Crystal & System & Method & Remark & Result \\
\hline
alpha-quartz SiO2 & Ge_Si, charge 0, atom: O with 1 Si at 1.62 Å and 1 Ge at 1.73 Å, 1.7 Å from the defect & PBEsol ΔSCF on r2SCAN geometries & such values missed their lab check & O 1s core-level shift relative to the perfect crystal -0.15 eV \\
Pt-doped Nb(110) (one substitutional dopant, site 2.2 Å below the surface) & - & BEEF-vdW on rescaled rev-vdW-DF2 geometries & the same calculation in rev-vdW-DF2 missed its lab check on pure metals & substitutional energy of Pt at the Nb site (μ_Pt and μ_Nb from the pure solids) -1.19 eV; segregation energy ΔE_seg referenced to a like site 4.6 Å beneath the surface (negative values favour this site) 0.58 eV \\
nitrogen-doped TiO2 (anatase) with oxygen vacancies (O sites per 16 f.u.: 2 substituted, 1 empty) & lowest arrangement found, stress-free & HSE06 on r2SCAN+rVV10 geometries & the same calculation in r2SCAN+rVV10 missed its lab check; these methods wrongly put other TiO2 phases below rutile & E_rel (rutile reference) -117.9 meV per formula unit \\
gaseous Zn(allyl)2 & name: bis(allyl)zinc & ωB97X-D3(BJ) & - & Zn Hirshfeld charge 0.50 e; Hirshfeld charge on each allyl ligand -0.25 e \\
amorphous Si3N4 with 4.3 NH2 and 4.3 NH per nm² & reaction NH2* + triazole → C2H2N3* + NH3 (triazole = 1,2,4-triazole), 1.16 nm² cell, gas at 10 Pa & transition-state theory on optB88-vdW//r2SCAN+rVV10 & not checked against measurements; its edge-sharing tetrahedra may be unusually reactive; one patch of a glass that a learned potential made; the slab has a lower form & Ea for desorption of the gaseous product (Arrhenius, 250 °C) 0.36 eV; log10 k in s⁻¹ for the product desorption step at 250 °C 11.3 \\
CH2C(C)C(C)CHCHCC adsorbed on the Ru(0001) surface & - & rev-vdW-DF2 & this method missed its lab check & formation energy referenced to gas-phase CH4 and H2 9.20 eV \\
reaction Mo((CH3)3CN)(N(CH3)2)2* → Mo(N(CH3)2)2* + (CH3)3CN* on Si-terminated tetragonal MoSi2(112) & - & rev-vdW-DF2 & this method puts whole depositions too far uphill & reaction energy at infinite separation of the adsorbed species -0.84 eV \\
gaseous VF3 & - & ωB97M(2)//PBE0-D3(BJ) & - & E(BS singlet) − E(triplet) 33.8 kJ mol⁻¹ \\